Calculated properties

At the r²SCAN level, the Σ43 (335)[1-10] symmetric tilt grain boundary in diamond-cubic C shows a shortest C-C distance of 1.47 Å.